Simulation summary

Q: What does a fit to the RPA's screening (on r2SCAN's bands) give for trigonal Se (P3121)?
A: The screening parameter is 1.19 Å⁻¹.

Q: What does a fit to the RPA's screening (on r2SCAN's bands) give for Sc₂Ti₂O₇ (C2/m, #12)?
A: The screening parameter is 1.37 Å⁻¹.

Task: estimate the a fit to the RPA's screening (on r2SCAN's bands) result for Ga2TeS2 (I41md).
Answer: screening parameter 1.20 Å⁻¹

Q: What does a fit to the RPA's screening (on r2SCAN's bands) give for Mg2GaSbN4 (Pc)?
A: The screening parameter is 1.34 Å⁻¹.

Q: What does a fit to the RPA's screening (on r2SCAN's bands) give for Hg₂SnSe₄ (I4̄, #82)?
A: The screening parameter is 1.18 Å⁻¹.

Q: What does a fit to the RPA's screening (on r2SCAN's bands) give for Zn2SnSe4 (I-42m)?
A: The screening parameter is 1.19 Å⁻¹.

Q: What does a fit to the RPA's screening (on r2SCAN's bands) give for pyrochlore lanthanum stannate?
A: The screening parameter is 1.42 Å⁻¹.

Q: What does a fit to the RPA's screening (on r2SCAN's bands) give for Y4Al4O11 (P1)?
A: The screening parameter is 1.44 Å⁻¹.

Task: estimate the a fit to the RPA's screening (on r2SCAN's bands) result for BaLaCuTe₃ (Cmcm, #63).
Answer: screening parameter 1.19 Å⁻¹

Q: What does a fit to the RPA's screening (on r2SCAN's bands) give for BaSbSe2F (P-1)?
A: The screening parameter is 1.20 Å⁻¹.

Task: estimate the a fit to the RPA's screening (on r2SCAN's bands) result for MgPdF6 (Fm-3m).
Answer: screening parameter 1.32 Å⁻¹

Task: estimate the a fit to the RPA's screening (on r2SCAN's bands) result for Ca₂HfO₄ (C2/m, #12).
Answer: screening parameter 1.36 Å⁻¹

Task: estimate the a fit to the RPA's screening (on r2SCAN's bands) result for zinc aluminate spinel (Fd3̄m, #227).
Answer: screening parameter 1.49 Å⁻¹

Q: What does a fit to the RPA's screening (on r2SCAN's bands) give for MgAl₂Te₄ (I4̄, #82)?
A: The screening parameter is 1.12 Å⁻¹.

Q: What does a fit to the RPA's screening (on r2SCAN's bands) give for SrZnAs₂O₇ (P2₁/c, #14)?
A: The screening parameter is 1.36 Å⁻¹.

Task: estimate the a fit to the RPA's screening (on r2SCAN's bands) result for HgBeS2 (I-42d).
Answer: screening parameter 1.28 Å⁻¹